Calculated properties

Compound  Symmetry  Method  Computed bandgap energy [eV]
PtReSe4  P2/m  optB88-vdW  0.00